Simulation summary

r²SCAN+rVV10 gives the band of the Si-N stretch of NH2 bonded to Hf and Si (mixed with the motion of the slab's own bonds; 5 modes per cell) at the reacting site before the step N-HfCl3* + N2H4 → N-HfCl2(NHNH2)* + HCl (earlier: HfCl4 binds at N-H and loses Cl as HCl) on β-Si$_{3}$N$_{4}$(0001) (NH$_{2}$: 6.0 nm⁻², NH: 6.0 nm⁻²) (lateral cell size 1.5 nm²) a bond length averaged over the stretching bonds of 1.758 Å, a bond-parallel Cartesian force constant k$_{∥}$ between the two bonded atoms of 16.4 eV/Å² and a weight of the assigned motion in the band of 53 %.
RPBE//rev-vdW-DF2 predicts that the reaction Hf(N(CH3)2)3Cp(NH)* → Hf(N(CH3)2)2Cp(NH)* + N(CH3)2* on Hf/N-terminated HfN(100) has an activation energy (E$_{a}$) relative to the adsorbed reactant state of 0.36 eV.
DD-PBE0 on HSE06 geometries gives the (P$_{\mathrm{Si}}$–Hf$_{\mathrm{Si}}$) defect complex in alpha-quartz SiO$_{2}$ (charge 0, spin 1/2, about C1 symmetry, nucleus: O with 1 Si at 1.62 Å and 1 P at 1.65 Å, 1.65 Å from the atom with the most spin) (remark: this charge is never the stable one) an isotropic hyperfine parameter a for ¹⁷O of -182 MHz, an anisotropic ¹⁷O hyperfine coupling constant b (A∥ = a + 2b) of -21.9 MHz, a quadrupolar coupling constant χ of oxygen-17 of -6.59 MHz and a net unpaired spin inside the atomic Voronoi polyhedron of 0.141 electrons.
r2SCAN gives an O atom (bonded to 4 Zn; 3.46 Å from the defect) at interstitial H (charge -1; as a hydroxyl; nearest metals Zn at 2.5 Å, Zn at 2.5 Å, Zn at 2.6 Å, Zn at 2.7 Å and In at 2.9 Å) in amorphous In-Zn-O with In:Zn = 1:5 (remark: such values missed their lab check; a learned potential made the glass; it may ionize in a larger cell; metals trap two of the electrons, and in HSE06 such forms are almost never as stable as charge +1; includes a lasting rearrangement of the glass) a ¹⁷O quadrupolar coupling constant C_Q of -0.73 MHz and an EFG asymmetry parameter η of 0.71.
PBEsol (partly with r²SCAN force constants) + T-matrix and Boltzmann transport gives N$_{\mathrm{i}}$ in β-SiC (charge state +1, 2 unpaired electrons, free-carrier scattering neglected, defect concentration 1 × 10²⁰ cm⁻³) (remark: the same calculation in r2SCAN missed its lab check on dopants that give free carriers; the defect's scattering is probably a little low; leaves out scattering by the defect's spin or reorientation; may not be converged in the phonon mesh; from a small supercell, whose images affect the defect strongly) a lattice thermal conductivity κ$_{L}$ at 300 K with the defect modeled as a massless force-constant perturbation of 237 W/m·K.
PBEsol on r²SCAN+rVV10 geometries predicts that a (001) slab of ZrO$_{2}$ in the monoclinic P21/c phase between shorted Rh(110) capacitor plates (8 cation monolayers, lattice of the polar phase, twofold axis a pointing along the polar phase's long axis, fcc Rh pseudomorphically strained to the film, abrupt interfaces, one domain) (remark: the same calculation in HSE06 missed its lab check) has a Schottky barrier for electrons, averaged over the two electrodes of 1.15 eV and a hole barrier height averaged over both interfaces of 2.49 eV.
BEEF-vdW on rev-vdW-DF2 geometries gives an ordered monolayer of the sulfonic acid C18H38O3S (R-SO3H → RSO3* + ½ H2, R = octadecyl) on bare Ir(111) (5.24 molecules per nm², 1 per cell) (remark: this kind of calculation missed its lab check; such changes were mostly too negative) a work function shift relative to the uncoated surface of -3.28 eV.
ωB97X-D3(BJ) predicts that the product-side complex on the gas-phase ligand-exchange pathway from TiBr$_{4}$ + In(CH$_{3}$)$_{3}$ to Ti(CH$_{3}$)Br$_{3}$ + In(CH$_{3}$)$_{2}$Br (multiplicity: singlet) has a S − S(separated reactants) at 298 K and 1 bar of -162.8 J/(mol K), a length of the additional Br-In bond between the two reactants of 2.69 Å, a Mayer bond order (MBO) of the additional Br–In bond linking the reactants of 0.44 and a q$_{Hirshfeld}$ (first reactant fragment) of -0.18 e.
RPBE//r²SCAN+rVV10 gives the ligand transfer F* + AlCl(CH3)2 → CH3* + AlFCl(CH3), which hands CH3 to a top Al atom (originally bonded to 6 F; already with 1 CH3 in place of as many F) on six-coordinate site of α-AlF$_{3}$(01-12) (lateral cell area of 1.92 nm²) (remark: r2SCAN+rVV10 missed its lab check on barriers; a lower path may exist; the product has a lower form) an overall barrier including desorption (largest rise from any state to a later one) of 2.74 eV.
r2SCAN predicts that the (Va$_{\mathrm{As}}$–C$_{\mathrm{As}}$) defect complex in Al1 As1 (charge +2, atom: C with 4 Al at 1.95 to 2.05 Å, part of the defect) has a C Bader charge q (ground state) of -2.79 e.
optB88-vdW on rev-vdW-DF2 geometries gives an ordered monolayer of the phosphonic acid C2H7O3P (R-PO(OH)2 → RPO3H* + ½ H2, R = ethyl) on bare Al(111) substrate (coverage 4.84 molecules nm⁻², 1 per surface cell) (remark: not checked against measurements; noisy by about 0.05 eV) a bare-substrate work function of 4.26 eV.
G0W0@ωB97X-D3(BJ)//ωB97X-D3(BJ) gives gaseous SiFCl2I (name: dichlorofluoroiodosilane) an IE of occupied level 1, numbered from the top with degenerate levels merged of 10.6 eV, an IE of occupied level 2, numbered from the top with degenerate levels merged of 12.3 eV, an IE of occupied level 3, numbered from the top with degenerate levels merged of 12.5 eV, an IE of occupied level 4, numbered from the top with degenerate levels merged of 12.9 eV, an IE of occupied level 5, numbered from the top with degenerate levels merged of 13.3 eV and an IE of occupied level 6, numbered from the top with degenerate levels merged of 14.0 eV.
PBEsol ΔSCF on r²SCAN+rVV10 geometries gives a surface O atom (bonded to H and La, and to Al of the adsorbate; donating an H bond to O; 0.4 Å above the adsorbate-free surface's top heavy atom) beside the adsorbed product of the step O-H* + O-AlEt2* → (O)2AlEt* + C2H6 (earlier: AlEt3 monomer binds at O-H and loses Et as C2H6) on hydroxylated hexagonal La2O3(0001), with 10.0 OH per nm² (coverage 0.83 per nm²) (remark: its lab check passed, but had no case like this; one of several forms of this termination; the surface is metastable, as it has a lower form; the product may have lower forms; a little less sure, as it converged slowly) an E$_{B}$(O 1s) (adsorbate-free surface E$_{vac}$ = 0, calibrated to one experimental line) of 534.68 eV.
HSE06 on r²SCAN+rVV10 geometries gives the 180° DW on (010) in o-Hf$_{0.500}$Zr$_{0.500}$O$_{2}$ (Pca21) (tetragonal distortion of opposite sign in the two domains, polar layers at the same height, Pbca locally, 1 random configuration, cell size 168 sites) (remark: not checked against measurements) a domain wall energy of -11 mJ/m².
HSE06-D3(BJ)//r²SCAN+rVV10 gives the reaction Mn* + 2 Cl* + CNCH3(g) → Mn vacancy + MnCl2(CNCH3)(g) at a top Mn atom (originally bonded to 5 Cl) on MnCl$_{2}$(10-14) slab (lateral cell area of 1.58 nm²) (remark: not checked against measurements) an overall reaction energy per atom removed of 2.06 eV.
r²SCAN molecular dynamics gives a recoiling O atom in InGaZnO4 (layered, Ga/Zn-ordered structure, axes b < a < c, bonded to 1 Ga and 3 In, 182-atom cell at 0 K, kicked along [-1 0.76 0.51], 20° from pointing at a bonded neighbour, on a line that passes 0.8 Å from the In atom 2.1 Å ahead, one trajectory after a recoil of 29.7 eV) (remark: may be off, as a trajectory didn't conserve energy well) a PKA displacement at t = 2.97 fs of 0.55 Å, a PKA displacement at t = 4.17 fs of 0.76 Å, a PKA displacement at t = 5.41 fs of 0.95 Å, a PKA displacement at t = 8.31 fs of 1.20 Å, a PKA displacement at t = 12.78 fs of 1.37 Å and a PKA displacement at t = 19.18 fs of 1.71 Å.
binary-encounter-Bethe (BEB) theory on G0W0 levels//ωB97X-D3(BJ) gives gaseous ClO2 (name: chlorine dioxide) (remark: not checked against measurements) a total ionization cross section at an incident electron energy of 12 eV of 0.0504 Å², a total ionization cross section at an incident electron energy of 15 eV of 0.407 Å², a total ionization cross section at an incident electron energy of 20 eV of 1.36 Å², a total ionization cross section at an incident electron energy of 30 eV of 3.20 Å², a total ionization cross section at an incident electron energy of 50 eV of 5.06 Å² and a total ionization cross section at an incident electron energy of 70 eV of 5.71 Å².
HSE06 ΔSCF on r²SCAN+rVV10 geometries predicts that a C atom (bonded to 2 H, C and Al; one of 3 alike) of intact adsorbed AlEt3 on clean Ge(100)-p(2×2) with buckled dimers (0.78 nm⁻² coverage) (remark: its lab check passed, but had no case like this; at best metastable, as a reacted form is lower) has an E$_{B}$(C 1s) (adsorbate-free surface E$_{vac}$ = 0, calibrated to one experimental line) of 287.66 eV.
HSE06 ΔSCF on r²SCAN+rVV10 geometries gives an N atom (bonded to 2 C, and to Ga of the surface) of intact adsorbed Sn(NMe2)4 on bare GaAs(110) (coverage 0.74 per nm²) (remark: not checked against measurements; partly dissociated, with a bond stretched by over 18%) a N 1s BE shift vs. N bonded to 2 C and Sn in Sn(NMe2)4(g) of -0.39 eV.
binary-encounter-Bethe (BEB) theory on G0W0 levels//ωB97X-D3(BJ) gives gaseous Ta(NH2)4 (name: tetraamidotantalum) (remark: not checked against measurements) a total electron-impact ionization cross section at the peak of 18.5 Å² and an electron ionization (EI) cross-section peak energy of 70 eV.
r²SCAN+rVV10 gives the reaction Zr-O + NH3 → Zr-NH2 + H-O of one molecule with one Zr-O bond in ZrSiO$_{4}$ in the amorphous state (local geometry of one site selected for a low transition state: Zr–O 1.98 Å, Zr–O–Zr 103°, 6 O nearest neighbours at the attacked Zr, 2 Zr at the leaving O) (remark: a learned potential made the glass; other bonds change too; the attacked bond doesn't fully break) a ZPE(TS) − ZPE(free gas) − ZPE(empty glass) of -0.04 eV and a zero-point vibrational energy correction to the reaction energy (isolated molecule and bare glass as reactants) of 0.03 eV.
PBEsol predicts that (Ca, Hf)-codoped w-AlN with Ca on 16.7% and Hf on 16.7% of cation sites (uniform switching path through layered-hexagonal, (0001) film, ε$_{biax}$ = 0%, one quasirandom Al$_{32}$Ca$_{8}$Hf$_{8}$N$_{48}$ cell) (remark: not checked against measurements) has an energy barrier for polarization reversal of 273.0 meV per formula unit, an end-point energy difference of the switching path (final minus initial) at fixed dopant arrangement of -14.4 meV per formula unit and a P$_{sp}$ (half the switching charge along c) of 111.3 μC/cm2.
r²SCAN on r²SCAN+rVV10 geometries gives one He atom in glassy SiO_x at x = 1.5 (Si$_{44}$O$_{66}$ structural model) (lowest-energy interstitial site of one cell, centre 3.04 Å from the nearest pristine host atom, shortest contact with the host He···O 3.04 Å) (remark: not checked against measurements; the glass is a bond-switching model) a gas insertion energy E$_{ins}$ (w.r.t. the free gas, negative for binding) of 0.00 eV.
r2SCAN predicts that the (P$_{\mathrm{Si}}$–La$_{\mathrm{Hf}}$) defect complex in Hf1 O4 Si1 (I4$_{1}$/amd, #141) (charge state -2) (remark: such values missed their lab check; the frozen core may make Si's shifts 10 to 20% too large) has a Si 2p initial-state CLS (binding-energy scale, perfect-crystal reference) of one atom at a distance of 3.1 Å from the defect centre of -0.48 eV.